Computed values

According to r²SCAN+rVV10, an N atom (bonded to 2 C and Si) of intact adsorbed SiH3(NiPr2) on amorphous HfO2 with 6.7 OH per nm² (coverage 0.84 per nm²) (remark: one small patch, and a learned potential made the glass) has a bond length d(N-C) of 1.47 angstrom, a bond length d(N-Si) of 1.71 angstrom and a height relative to the topmost heavy atom of the surface before adsorption of 0.4 angstrom. At the r²SCAN+rVV10//rev-vdW-DF2 level, NH2NH* → NHNH* + H* on Mo(110) (remark: the same calculation in rev-vdW-DF2 missed its lab check) shows an activation energy (Ea) relative to the adsorbed reactant state of 1.00 eV. According to HSE06, D023 zirconium trialuminide (D023 structure) (remark: not checked against measurements) has a ballistic conductance per unit area across the (001) plane of 0.286 ×10¹⁵ S/m², a ballistic conductance per unit area across the (100) plane of 0.428 ×10¹⁵ S/m², a ballistic conductance per unit area across the (110) plane of 0.427 ×10¹⁵ S/m², a ballistic conductance per unit area across the (101) plane of 0.426 ×10¹⁵ S/m², a ballistic conductance per unit area across the (111) plane of 0.424 ×10¹⁵ S/m² and an average Sharvin conductance per unit area over all plane orientations of 0.386 ×10¹⁵ S/m². According to HISS, oxygen-vacancy–hydrogen complex near the interface of an amorphous Al2O3 film on amorphous InGaZnO4 (2.0 Å into the amorphous Al2O3 from interface 1) (remark: one site in one model; a lower structure may be missing; the passivant doesn't stay bonded at the defect; its depth differs with its charge; not checked against measurements) has a detachment energy of hydrogen as a free atom, with the charge state staying at +2 of 1.87 eV. According to PBEsol, the band of the Si-Cl stretch of Cl bonded to Si (mixed with the motion of the slab's own bonds; one mode per cell) at the reacting site before the step Cl* + H* → HCl(g) (at the two atoms of one dimer (Si-Cl and Si-H)) on 2×1 Si(001) surface (clean except at the reaction site) (2.4 nm² cell) has a mean bond distance of the stretching bonds of 2.084 angstrom. At the PBE0-D3(BJ)//ωB97X-D3(BJ) level, the gas-phase dissociative ionization e⁻ + Mo(EtCp)(CO)2(NO) → Mo(EtCp)(CO)2 + NO⁺ + 2 e⁻ (remark: not checked against measurements) shows a thermochemical threshold Eth(0 K) of 13.02 eV. At the LAK on r²SCAN geometries level, an In atom (with a share of the trapped electrons; neighbours O at 2.13, 2.17 and 2.25 Å; nearest metal In at 2.95 Å; 1.88 Å from the defect) at an O vacancy holding one H (charge -1; as H on metal; the missing O was bonded to 3 In and 1 Zn; nearest metals In at 1.9 Å, In at 2.2 Å, In at 2.2 Å, In at 2.4 Å and Zn at 2.9 Å) in amorphous In-Ga-Zn-O (In:Ga:Zn = 4:2:3) (remark: such values missed their lab check, which had only other elements; a learned potential made the glass; it may ionize in a larger cell; metals trap two of the electrons, and in HSE06 such forms are almost never as stable as charge +1) shows a ¹¹⁵In NMR quadrupolar coupling parameter C_Q of -237 MHz and an EFG asymmetry parameter η of 0.58. According to r²SCAN+rVV10, the reaction [C2H3O2]* + Ru(dmbd)(CO)3 → [C2H3O2]Ru(dmbd)(CO)2* + CO (Ru(dmbd)(CO)3 = tricarbonyl(2,3-dimethylbutadiene)ruthenium) at a full inhibitor layer of acetic acid (bound by AcOH → C2H3O2* + ½ H2; 6.7 per nm²) on clean Cu(111) surface (1.48 nm² cell) (remark: an unconfirmed saddle) has a d(Ru–O) of the reacting pair at the TS of 2.61 angstrom and a d(Ru–C) of the reacting pair at the TS of 2.50 angstrom. According to r²SCAN+rVV10, polar o-ZrO2 with 6.25% of the cations replaced by Ti ((111) film at 0% biaxial strain, one quasi-random Zr30Ti2O64 cell, single domain, axis 1 the long one and 3 along the polarization as counted from fluorite) (remark: not checked against measurements) has an elastic modulus C11 of 318 GPa, an elastic modulus C22 of 368 GPa, an elastic modulus C33 of 361 GPa, an elastic modulus C23 of 110 GPa, an elastic modulus C13 of 80 GPa and an elastic modulus C12 of 113 GPa. At the rev-vdW-DF2 level, a single Ni-for-Rh substitution 0.5 Å deep in Si-terminated RhSi(011) (MnP prototype) (axes b < a < c) (remark: this method missed its lab check on pure metals) shows an E_sub (Ni replacing Rh, vs. solid Rh and FM solid Ni) of 0.45 eV and an energy of segregation from the corresponding site 3.3 Å deep to this site (negative if favorable) of -0.15 eV. According to HSE06, the O-Sn pair (O(i)–Sn(Si)) in α-quartz silica (No. 154) (charge +2, spin 1, about C1 symmetry, nucleus: O with 1 O at 1.22 Å and 1 Si at 1.92 Å, 1.22 Å from the atom with the most spin) has a p-orbital spin population in the atom's PAW sphere of 0.573 electrons. According to r²SCAN+rVV10, the etch step *RhBr2 + *Br → RhBr3(g) (the Rh is an adatom, and takes Br from the terrace) on Rh(111) with 1.0×10¹⁴ Br/cm² on its terrace (0.99 nm² cell) (remark: r2SCAN+rVV10's magnetism here may be an artefact) has a ZPE(TS) − ZPE(IS) of -0.01 eV. At the rev-vdW-DF2 with HSE06 band edges level, Zn incorporated on the In sublattice (Zn(In)) in zinc-blende indium antimonide (No. 216) (with the pure elements as reservoirs) (remark: an unsure finite-size correction; not checked against measurements) shows a defect formation energy at mid-gap of 0.24 eV and a most stable charge state with the Fermi level at midgap of -1 e. At the HSE06 (partly with r²SCAN force constants) + T-matrix and Boltzmann transport level, Be incorporated on the In sublattice (Be(In)) in zinc-blende indium phosphide (charge -1, no free-carrier scattering, 1e20 defects/cm³) (remark: the same calculation in r2SCAN missed its lab check on dopants that give free carriers; the defect's scattering is probably a little low) shows a mean phonon relaxation rate due to defect scattering at 0.5 THz of 0.045 ns⁻¹, a mean phonon relaxation rate due to defect scattering at 1 THz of 0.88 ns⁻¹, a mean phonon relaxation rate due to defect scattering at 1.5 THz of 6.0 ns⁻¹, a mean phonon relaxation rate due to defect scattering at 2 THz of 27 ns⁻¹ and a mean phonon relaxation rate due to defect scattering at 3 THz of 64 ns⁻¹. At the r2SCAN level, ZnO with the flat-layer hexagonal structure, held unbuckled (clamped to the wurtzite phase's (0001) plane at -2% biaxial strain) (remark: not checked against measurements) shows a relative energy with respect to the wurtzite film of 372.6 meV per formula unit. At the rev-vdW-DF2 level, an adlayer of atomic Si on Si-terminated tetragonal WSi2(112) (1.24 nm² cell) (remark: the surface itself rearranges) shows a work function Φ at 7.2 nm⁻² of 4.67 eV, a layer-averaged Bader charge of the adsorbates at a surface density of 7.2 nm⁻² of 0.01 e, a work function Φ at 14.5 nm⁻² of 4.77 eV, a layer-averaged Bader charge of the adsorbates at a surface density of 14.5 nm⁻² of 0.02 e, a work function Φ at 16.9 nm⁻² of 4.44 eV and a layer-averaged Bader charge of the adsorbates at a surface density of 16.9 nm⁻² of 0.00 e. According to r2SCAN, S on Ta's site at the top of the slip by 1/2[1-11] on (110) in tantalum (No. 229) has a Q_Bader(S), site nearest the fault plane of -1.38 e, a nearest-neighbor distance of S on the site nearest the fault plane of 2.521 angstrom, a Q_Bader(S), far from the fault of -1.30 e, a S nearest-neighbour distance far from the fault plane of 2.507 angstrom and a defect relaxation volume away from the fault, in the bulk-like region of -2.2 Å^3. According to r2SCAN, an O atom (bonded to 3 In and 1 Ga at 1.92 to 2.35 Å) in amorphous In-Ga-Zn-O (In:Ga:Zn = 4:1:1) (defect-free, quenched sample 4) (remark: such values missed their lab check; a learned potential made the glass; the sign means little, as η is near 1) has a ¹⁷O quadrupole coupling constant (C_Q) of 3.23 MHz and an EFG asymmetry parameter η of 0.98. At the rev-vdW-DF2 level, As in place of one Al atom 5.8 Å below the Al-terminated RuAl(100) surface (remark: this method missed its lab check on pure metals) shows a reaction energy of As-for-Al substitution by AsH3 gas, with 3/2 H2(g) and solid Al as by-products of -0.20 eV. According to r²SCAN+rVV10, one CH4 molecule in organosilicate glass (SiCOH) with 25% of its bridges as Si-CH2-Si (Si32C16O48H32 model) (at one cell's lowest site, centred 2.69 Å from the nearest atom of the undisturbed glass, closest contact H to H 2.36 Å, at rest) (remark: the glass is a bond-switching model) has a guest harm. vib. freq. (highest, glass fixed) of 3140 cm^-1, a 2nd largest harmonic wavenumber of the guest species with the host immobilized of 3130 cm^-1, a 3rd highest harmonic frequency of the guest (host atoms fixed) of 3110 cm^-1, a 4th highest harmonic vibrational wavenumber of the guest in the rigid glass of 3000 cm^-1, a 5th highest harmonic vibrational wavenumber of the guest in the rigid glass of 1540 cm^-1 and a 6th highest harmonic vibrational wavenumber of the guest in the rigid glass of 1540 cm^-1. According to r²SCAN+rVV10 on rescaled r²SCAN geometries, O trapped at a vacancy in silver (No. 225) (vacancies in equilibrium, under 1 bar each of H2O and H2, if no compound forms) (remark: not checked against measurements) has a log10 of the oxygen solubility (atoms per host atom) at 100 °C of -37.2, a log10 of the oxygen solubility (atoms per host atom) at 400 °C of -20.8 and a log10 of the oxygen solubility (atoms per host atom) at 800 °C of -13.0. According to LAK on r²SCAN geometries, an O atom (bonded to 3 In and 1 Ga; 2.75 Å from the defect) at an O vacancy (charge 0; the missing O was bonded to 2 In and 1 Ga; nearest metals Ga at 1.6 Å, In at 2.2 Å, In at 2.6 Å, Ga at 3.0 Å and In at 3.6 Å) in a-In-Ga-O (cation ratio In:Ga = 3:1) (remark: such values missed their lab check; a learned potential made the glass; the sign means little, as η is near 1) has a ¹⁷O quadrupole coupling constant (C_Q) of -2.40 MHz. According to HSE06//r²SCAN+rVV10, the reaction HCl(g) → HCl(surface, split or whole) on (111) surface of cubic bixbyite Y2O3, initially clean, following adsorption of 6.2 HCl nm⁻² (1.94 nm² cell) (remark: not checked against measurements; a rebuilt layer, which a real surface needn't reach) has a mean differential reaction energy over the range from zero to this coverage of -1.88 eV and an average reaction energy from 4.6 per nm² to this coverage of -0.72 eV. At the r2SCAN level, bulk GaN (P63mc) in which oxygen occupies 6.25% of the nitrogen positions (impurity density 2.7×10²¹ cm⁻³) (periodic array of neutral dopants, at the undoped r2SCAN lattice, no spin-orbit coupling) (remark: the same calculation in HSE06 missed its lab check) shows a theoretical band-gap change ΔEg for jellium electron doping of the pure host to the same carrier concentration of -0.053 eV, an optical band gap widening (undoped host, same electron concentration, jellium background) of 2.169 eV, an optical mass m_opt with the donors replaced by host atoms and jellium at the same free-electron count of 0.637 m_0 and an intraband plasma frequency of the pure host at equal electron doping with a homogeneous neutralizing background of 2.44 eV. According to ωB97M-V//ωB97X-D3(BJ), the gas-phase dissociation Se(vinyl)Cl⁺ → SeCl⁺ + C2H3 (remark: not checked against measurements) has a dissociation energy at 0 K of 3.78 eV. At the B2GP-PLYP-D3(BJ)//ωB97X-D3(BJ) level, the gas-phase dissociative ionization e⁻ + EtSH → C2H5 + SH⁺ + 2 e⁻ (parent molecule: ethanethiol) (remark: not checked against measurements) shows a thermochemical threshold Eth(0 K) of 13.31 eV. According to r2SCAN, a free-standing 0.77 nm thick (100) film of nickel monosilicide (No. 62) (12 atomic layers, both faces Si-terminated and cut 0.87 Å above the next Ni layer, with 5.4 N atoms/nm² adsorbed in an ordered layer on the top face, 300 K, current along [010]) (remark: not checked against measurements; partly reconstructed from the ideal cut) has a ballistic conductance normalised to width of 5.97 G₀/nm, a Sharvin conductance per unit area of 0.602 ×10¹⁵ S/m², a specific ballistic conductance (G/A) divided by its bulk value of 1.06, a σ/σ_bulk in the constant relaxation time approximation with τ = τ_bulk of 0.767 and a G_bal/G_bal,clean along the same crystal direction of 0.921. According to rev-vdW-DF2, O_Se in free-standing monolayer GaSe has a stable charge state at midgap Fermi level of 0.00 e. At the HSE06 (partly with r²SCAN force constants) + T-matrix and Boltzmann transport level, Pt incorporated on the Si sublattice (Pt(Si)) in beta-silicon nitride (charge -4, Pt relaxed off the site, no free-carrier scattering, 1e20 defects/cm³, 300 K, relaxation-time approximation) (remark: the same calculation in r2SCAN missed its lab check on dopants that give free carriers; the defect's scattering is probably a little low; this method makes the pure crystal's conductivity far too high) shows a phonon frequency at 50% thermal conductivity accumulation of 4.7 THz and a mean free path below which phonons carry 50% of the heat of 42 nm. At the harmonic transition-state theory on RPBE//rev-vdW-DF2 level, the cleavage of surface-bound SiI into iodine and silicon adatoms on the Si-terminated (111) face of TiSi2 in the C54 structure (remark: the saddle is mainly another motion than the bond's breaking) shows a log10 k_fwd (s⁻¹) at 200 °C of 8.1, a log10 k_fwd (s⁻¹) at 300 °C of 8.9 and a log10 k_fwd (s⁻¹) at 400 °C of 9.4. According to r2SCAN, wurtzite Al0.67Sc0.33N:Mg (18.8% of cation sites) with compensating N vacancies (6.25% of N sites) (stress-free, one quasi-random Al23Sc16Mg9N45 cell) (remark: not checked against measurements) has an a lattice parameter of 3.355 angstrom and a c lattice parameter of 5.032 angstrom. According to PBEsol ΔSCF on r²SCAN geometries, Zn incorporated on the Sn sublattice (Zn(Sn)) in cassiterite (tin dioxide) (charge -2, atom: O with 2 Sn at 1.99 to 2.01 Å and 1 Zn at 2.11 Å, 2.1 Å from the defect) (remark: such values missed their lab check) has an O 1s core-electron binding energy shift (ΔCEBE) relative to the pristine lattice of -1.41 eV.